amorphous form of Ga2O3, Ga atom (bonded to 4 O; 3.92 Å from the defect) at interstitial H (charge -1; as H on metal; nearest metals Ga at 1.5 Å, Ga at 2.6 Å, Ga at 2.6 Å, Ga at 2.7 Å and Ga at 3.4 Å)
functional: r²SCAN
remark: not checked against measurements; a learned potential made the glass; usually not the lowest form at this charge; without the cell's charged background, about 0.2 eV higher per unit of positive charge; with the core hole its sign may differ
initial-state Ga 1s binding-energy shift (relative to its element's mean in the defect-free film): -0.04 eV
initial-state Ga 1s binding-energy shift (relative to the same atom without the defect): -0.12 eV

amorphous oxide with a metal composition of In:Ga:Zn = 2:1:3, Ga atom (bonded to 4 O; 3.80 Å from the defect) at an O vacancy (charge +2; the missing O was bonded to 2 In and 1 Zn; nearest metals Zn at 2.4 Å, Zn at 2.6 Å, In at 2.7 Å, In at 3.0 Å and In at 3.1 Å)
functional: r²SCAN
remark: not checked against measurements; a learned potential made the glass; without the cell's charged background, about 0.2 eV higher per unit of positive charge; with the core hole its sign may differ
initial-state Ga 1s binding-energy shift (relative to its element's mean in the defect-free film): -0.15 eV
initial-state Ga 1s binding-energy shift (relative to the same atom without the defect): -0.18 eV

amorphous In-Ga-Zn oxide (In:Ga:Zn = 1:1:2), Ga atom (bonded to 4 O; 3.51 Å from the defect) at interstitial H (charge -1; as H on metal; nearest metals Ga at 1.7 Å, Zn at 1.8 Å, Zn at 2.3 Å, Ga at 2.4 Å and Ga at 3.5 Å)
functional: r²SCAN
remark: not checked against measurements; a learned potential made the glass; usually not the lowest form at this charge; without the cell's charged background, about 0.2 eV higher per unit of positive charge; with the core hole its sign may differ
initial-state Ga 1s binding-energy shift (relative to its element's mean in the defect-free film): -0.48 eV
initial-state Ga 1s binding-energy shift (relative to the same atom without the defect): -0.02 eV

amorphous Ga-Zn oxide (Ga:Zn = 2:1), Ga atom (bonded to 4 O; 3.79 Å from the defect) at an O vacancy holding one H (charge -1; as H on metal; the missing O was bonded to 3 Ga; nearest metals Ga at 1.2 Å, Ga at 1.8 Å, Ga at 2.8 Å, Ga at 2.9 Å and Zn at 3.5 Å)
functional: r²SCAN
remark: not checked against measurements; a learned potential made the glass; metals trap two of the electrons; without the cell's charged background, about 0.2 eV higher per unit of positive charge; with the core hole its sign may differ
initial-state Ga 1s binding-energy shift (relative to its element's mean in the defect-free film): -0.32 eV
initial-state Ga 1s binding-energy shift (relative to the same atom without the defect): -0.25 eV

a-In-Ga-O (cation ratio In:Ga = 2:1), Ga atom (bonded to 5 O; 3.13 Å from the defect) at interstitial H (charge +1; as a hydroxyl; nearest metals In at 2.4 Å, In at 2.4 Å, In at 3.0 Å, Ga at 3.1 Å and Ga at 3.1 Å)
functional: r²SCAN
remark: not checked against measurements; a learned potential made the glass; without the cell's charged background, about 0.2 eV higher per unit of positive charge; with the core hole its sign may differ
initial-state Ga 1s binding-energy shift (relative to its element's mean in the defect-free film): -0.25 eV
initial-state Ga 1s binding-energy shift (relative to the same atom without the defect): -0.17 eV

amorphous In-Ga-Zn oxide (In:Ga:Zn = 3:2:1), Ga atom (neighbours O at 1.87, 1.93, 1.94 and 1.95 Å; H at 1.78 Å; nearest metal Ga at 3.02 Å; 1.78 Å from the defect) at an O vacancy holding two H (charge 0; as two H on metals; the missing O was bonded to 2 In, 1 Ga and 1 Zn; nearest metals Zn at 1.7 Å, Ga at 2.0 Å, In at 2.8 Å, In at 2.8 Å and In at 3.2 Å)
functional: r²SCAN
remark: not checked against measurements; a learned potential made the glass; includes a lasting rearrangement of the glass; with the core hole its sign may differ
initial-state Ga 1s binding-energy shift (relative to its element's mean in the defect-free film): 0.03 eV
initial-state Ga 1s binding-energy shift (relative to the same atom without the defect): 0.04 eV

amorphous Ga-Zn oxide (Ga:Zn = 1:2), Ga atom (bonded to 4 O; 3.29 Å from the defect) at interstitial H (charge +1; as a hydroxyl; nearest metals Zn at 2.3 Å, Zn at 2.4 Å, Ga at 2.6 Å, Zn at 2.7 Å and Zn at 3.1 Å)
functional: r²SCAN
remark: not checked against measurements; a learned potential made the glass; includes a lasting rearrangement of the glass; without the cell's charged background, about 0.2 eV higher per unit of positive charge; with the core hole its sign may differ
initial-state Ga 1s binding-energy shift (relative to its element's mean in the defect-free film): 0.37 eV
initial-state Ga 1s binding-energy shift (relative to the same atom without the defect): 0.09 eV

a-In-Ga-O (cation ratio In:Ga = 1:1), Ga atom (bonded to 5 O; 3.74 Å from the defect) at an O vacancy with one H 3.2 Å away (charge -1; as H on metal; the missing O was bonded to 3 In and 1 Ga; the metals nearest to the vacant site are Ga at 1.7 Å, In at 1.8 Å, In at 2.5 Å, Ga at 3.6 Å and Ga at 3.7 Å)
functional: r²SCAN
remark: not checked against measurements; a learned potential made the glass; metals trap two of the electrons, and in HSE06 such forms are almost never as stable as charge +1; without the cell's charged background, about 0.2 eV higher per unit of positive charge; with the core hole its sign may differ
initial-state Ga 1s binding-energy shift (relative to its element's mean in the defect-free film): -0.13 eV
initial-state Ga 1s binding-energy shift (relative to the same atom without the defect): 0.14 eV

a-In-Ga-O (cation ratio In:Ga = 1:2), Ga atom (bonded to 5 O; 3.22 Å from the defect) at interstitial H (charge -1; as H on metal; nearest metals Ga at 1.6 Å, Ga at 1.8 Å, Ga at 2.9 Å, Ga at 3.1 Å and In at 3.2 Å)
functional: r²SCAN
remark: not checked against measurements; a learned potential made the glass; usually not the lowest form at this charge; includes a lasting rearrangement of the glass; without the cell's charged background, about 0.2 eV higher per unit of positive charge; with the core hole its sign may differ
initial-state Ga 1s binding-energy shift (relative to its element's mean in the defect-free film): -0.65 eV
initial-state Ga 1s binding-energy shift (relative to the same atom without the defect): -0.19 eV

amorphous In-Ga-Zn oxide (In:Ga:Zn = 1:4:1), Ga atom (neighbours O at 1.89, 1.93, 2.02 and 2.06 Å; H at 1.60 Å; nearest metal In at 3.05 Å; 1.6 Å from the defect) at an O vacancy holding one H (charge +1; as H on metal; the missing O was bonded to 2 Ga; nearest metals Ga at 1.8 Å, Ga at 2.4 Å, Zn at 2.7 Å, Ga at 2.9 Å and Zn at 3.0 Å)
functional: r²SCAN
remark: not checked against measurements; a learned potential made the glass; without the cell's charged background, about 0.2 eV higher per unit of positive charge; with the core hole its sign may differ
initial-state Ga 1s binding-energy shift (relative to its element's mean in the defect-free film): 0.16 eV
initial-state Ga 1s binding-energy shift (relative to the same atom without the defect): 0.29 eV

amorphous InGaZnO4 cooled from the melt at 270 K/ps, Ga atom (bonded to 4 O; 2.90 Å from the defect) at an O vacancy with one H 2.7 Å away (charge -1; as H on metal; the missing O was bonded to 1 In, 1 Ga and 1 Zn; the metals nearest to the vacant site are In at 1.3 Å, Ga at 1.6 Å, Zn at 2.7 Å, In at 3.1 Å and Ga at 3.4 Å)
functional: r²SCAN
remark: not checked against measurements; a learned potential made the glass; metals trap two of the electrons, and in HSE06 such forms are almost never as stable as charge +1; without the cell's charged background, about 0.2 eV higher per unit of positive charge; with the core hole its sign may differ
initial-state Ga 1s binding-energy shift (relative to its element's mean in the defect-free film): 0.07 eV
initial-state Ga 1s binding-energy shift (relative to the same atom without the defect): 0.06 eV

amorphous In-Ga-Zn oxide (In:Ga:Zn = 1:1:4), Ga atom (neighbours O at 1.83, 1.85 and 1.87 Å; H at 1.61 Å; nearest metal Zn at 3.02 Å; 1.61 Å from the defect) at an O vacancy holding one H (charge +1; as H on metal; the missing O was bonded to 2 Ga and 2 Zn; nearest metals Ga at 1.8 Å, Ga at 1.9 Å, Zn at 2.5 Å, Zn at 2.7 Å and Zn at 3.3 Å)
functional: r²SCAN
remark: not checked against measurements; a learned potential made the glass; includes a lasting rearrangement of the glass; without the cell's charged background, about 0.2 eV higher per unit of positive charge; with the core hole its sign may differ
initial-state Ga 1s binding-energy shift (relative to its element's mean in the defect-free film): 0.48 eV
initial-state Ga 1s binding-energy shift (relative to the same atom without the defect): 0.30 eV